DFT results

* Li2S (Pnma): HISS computed bandgap energy 5.45 eV
* PtNi₃ intermetallic (R-3m), (11-20) face, 3.9 Å film: BEEF-vdW computed bandgap energy 0.00 eV
* ordered Al₀.₅In₁.₅Se₅ (P1): HSE06+D3 computed bandgap energy 2.14 eV
* MoMn₂Al intermetallic (Fm-3m): r2SCAN (remark: doubtful) computed bandgap energy 0.00 eV
* Ti₆AsPO (Cm): WC computed bandgap energy 0.00 eV
* PtAu₃ intermetallic (I4/mmm), (100) face, 6.2 Å film: r2SCAN computed bandgap energy 0.00 eV
* CoPdGe2Si2 (R3m), (11-20) surface, 7.9 Å film: PBEsol computed bandgap energy 0.00 eV
* Au₄CuGa intermetallic (Cmmm), (010) face, 16.3 Å film: r2SCAN computed bandgap energy 0.00 eV
* cobalt platinum nickel silicide CoPtNiSi₃ (R3m), (11-20) face, 3.7 Å film: HSE06 computed bandgap energy 0.00 eV
* radium yttrium molybdenum oxide Ra₂YMoO₆ (Fm-3m): HISS computed bandgap energy 0.00 eV
* Cu3Au-type ScIr₃: PBEsol computed bandgap energy 0.00 eV
* indium aluminum phosphide In₂AlP₃ (Cm), (010) face, 18.3 Å film: HSE12 computed bandgap energy 2.01 eV
* NbPd₂Al₃ intermetallic (P4/mmm): HSE06 computed bandgap energy 0.00 eV
* Mn3Ga4 (R-3m), (10-11) surface, 3.5 Å film: r2SCAN+rVV10 computed bandgap energy 0.00 eV
* zirconium hafnium sulfide ZrHf₂S (Cmcm): HSE12 computed bandgap energy 0.00 eV
* InGa4P4As (R3m), (11-20) surface, 7.9 Å film: HSE06 computed bandgap energy 1.89 eV
* ordered HgS₀.₇₅Se₀.₂₅ (Pmn2₁): PBEsol computed bandgap energy 0.00 eV
* MgTm (Pm-3m): HISS computed bandgap energy 0.00 eV
* WPt₅ intermetallic (Cmmm), (100) face, 3.9 Å film: r2SCAN+SOC computed bandgap energy 0.00 eV
* NaCl-type SnAs(110), 8.1 Å film: LDA computed bandgap energy 0.00 eV
* Nb₂In₅ intermetallic (P4/mbm), (100) face, 10.0 Å film: rev-vdW-DF2 computed bandgap energy 0.00 eV
* ordered AlAs₀.₂₅Sb₀.₇₅ (I-42m): HSE06 computed bandgap energy 1.67 eV
* Bi₂S₂Se (Immm): HSE06 computed bandgap energy 1.23 eV
* barium lutetium gold telluride BaLuAuTe₃ (Cmcm): r2SCAN computed bandgap energy 0.94 eV
* IrCo4Pt (P-3m1), (10-10) surface, 9.0 Å film: HSE06 computed bandgap energy 0.00 eV
* WSi₂O₆(001) (C2/c), 4.8 Å film: HSE06 computed bandgap energy 0.87 eV
* TiCo2Si, (110) film, about 8 Å thick, with Rh for the outermost Co: r2SCAN computed bandgap energy 0.00 eV
* In2AlNP2 (Imm2), (010) surface, 5.9 Å film: HSE06 computed bandgap energy 0.43 eV
* LiH₃SO (C2/m): HSEsol computed bandgap energy 5.46 eV
* ScPd₂In₇ intermetallic (I4/mmm), (100) face, 6.8 Å film: PBEsol computed bandgap energy 0.00 eV
* LiCu3AgZn4 (Imm2): LDA computed bandgap energy 0.00 eV
* Ir₄Sb₄TeS₃ (R3): HSEsol computed bandgap energy 1.77 eV